1. O⁺ fragment ion production via e⁻ + WOCl4(AsH3) → WCl4(AsH3) + O⁺ + 2e⁻ in the gas phase: PBE0-D3(BJ)//ωB97X-D3(BJ) (remark: not checked against measurements) thermodynamic energy threshold E_thr at 0 K 19.46 eV
2. cubic W (#229), bound vacancy–chlorine pair, chlorine with 9 W in its first coordination shell: r2SCAN Cl LVM energy (lowest of 3 modes, fixed host) 25 meV, intermediate ħω of the three localized Cl modes in a rigid host lattice 25 meV, vibrational quantum hν of Cl in a rigid host (stiffest of three modes) 26 meV
3. gas-phase reaction Al(CH3)3 + Si(OH)(NH2)3 → Al(OSi(NH2)3)(CH3)2 + CH4, second reactant: a molecular model of a silanol on nitride; surface modeled: silicon nitride: ωB97X-D3(BJ) (remark: the new group bends back onto the metal, which a surface may not allow) molar reaction entropy ΔrS at T = 298 K and p = 1 bar -54.3 J/(mol K), change in zero-point energy on reaction 5.9 kJ mol⁻¹
4. amorphous In-Ga-Zn-O (In:Ga:Zn = 3:1:1), In atom (bonded to 5 O; 3.64 Å from the defect) at interstitial H (charge -1; as a hydroxyl; nearest metals In at 2.7 Å, In at 2.7 Å, In at 3.0 Å, In at 3.3 Å and In at 3.5 Å): HSE06 on r2SCAN geometries (remark: such values missed their lab check, which had only other elements; a learned potential made the glass; it may ionize in a larger cell; metals trap two of the electrons, and in HSE06 such forms are almost never as stable as charge +1) quadrupole coupling constant C_Q of ¹¹⁵In 281 MHz
5. pristine RuAl(110), surface Al atom (bonded to 6 Ru and 3 Al, and to S of the adsorbate; 0.1 Å above the adsorbate-free surface's top heavy atom) beside intact adsorbed SOCl2, surface coverage 1.00 nm⁻²: PBEsol ΔSCF on r2SCAN+rVV10 geometries (remark: its lab check passed, but had no case like this; partly dissociated, with a bond stretched by over 18%; its calibration, in a metal, may not carry over; at best metastable, as a reacted form is lower) Al 2p3/2 XPS peak position on a Fermi-referenced binding-energy scale calibrated with one measured line 72.09 eV
6. atomic Ti adsorbed on Si-terminated C49-TiSi2(021) (axes a < c < b): rev-vdW-DF2 (remark: this method missed its lab check) formation energy relative to the Ti bulk phase -0.47 eV
7. the reaction Hf(CH3NCH2)(N(CH3)2)3* → Hf(N(CH3)2)3* + CH3NCH2* on Hf/N-terminated HfN(100): harmonic transition-state theory on optB88-vdW//rev-vdW-DF2 (remark: the same calculation in rev-vdW-DF2 missed its lab check on barriers; the program warned about an electronic state; no saddle, as the path falls straight to the products) log₁₀ of the forward rate constant kf (s⁻¹) at 200 °C 0.0, log₁₀ of the forward rate constant kf (s⁻¹) at 300 °C 2.3, log₁₀ of the forward rate constant kf (s⁻¹) at 400 °C 3.9, lg(k_rev/s⁻¹) at 300 °C, site-normalised, unit coverages 5.4
8. H_i near the interface of Al0.25Ga0.75N grown pseudomorphically on GaN(0001), in GaN, 5.3 Å from the Ga-face GaN(0001)/Al0.25Ga0.75N interface (no. 1), bonded to 1 N for q = +1 and 3 Ga for q = -1: r2SCAN (remark: one site in one model; a metastable level in HSE06; the same calculation in HSE06 missed its lab check) 0/-1 trap level above the GaN valence band edge 1.49 eV
9. clean Si(001)-(2×1) with a subsurface Sb atom under the reaction site, reaction PH3(g) → PH2* + H* (dissociative adsorption) at the two atoms of one dimer (bare Si and bare Si), slab model with a 2.36 nm² lateral cell: transition-state theory on rev-vdW-DF2//r2SCAN+rVV10 (remark: r2SCAN+rVV10 missed its lab check on barriers) log10 k_ads→TS (k in s⁻¹) at 800 °C 9.4, log10 k_ads→TS (k in s⁻¹) at 1000 °C 9.9
10. amorphous Si4O5N2, one HF molecule, at one cell's bottleneck, in a ring of 8 Si, 3 N and 5 O atoms, centred 1.91 Å from the nearest atom of the undisturbed glass, closest contact H to O 1.80 Å: PBE0-D3(BJ) on r2SCAN+rVV10 geometries (remark: not checked against measurements; a learned potential made the glass; for the intact gas, which may also react with the glass) permeation activation energy EP (maximum along the most favorable pathway through the glass, measured from the free gas) 0.71 eV, energy barrier for diffusion along the easiest path through the glass (highest point minus lowest-energy site) 1.13 eV
11. Ni3Sb (Pmmn), r2SCAN structure, axes a < c < b: HSE06 + Boltzmann transport with a constant mean free path (remark: the same calculation in r2SCAN missed its lab check) ordinary low-field Hall coefficient RH for B ∥ a at 295 K (negative for electrons) 0.968 ×10⁻¹⁰ m³/C, ordinary RH at 295 K (H ∥ b, low-field limit, negative if electron-like) -0.426 ×10⁻¹⁰ m³/C, ordinary part of the weak-field Hall coefficient at 295 K for H//c (RH < 0 if electron-like) 0.031 ×10⁻¹⁰ m³/C, orientationally averaged weak-field ordinary Hall coefficient at 295 K 0.191 ×10⁻¹⁰ m³/C
12. amorphous In-Ga-Zn-O (In:Ga:Zn = 2:1:2), O atom (bonded to 1 In, 1 Ga and 1 Zn; 3.54 Å from the defect) at interstitial H (charge -1; as H on metal; nearest metals Zn at 1.7 Å, In at 1.8 Å, In at 2.4 Å, In at 3.1 Å and Zn at 3.6 Å): HSE06 on r2SCAN geometries (remark: such values missed their lab check; a learned potential made the glass; usually not the lowest form at this charge) C_Q(¹⁷O) 5.50 MHz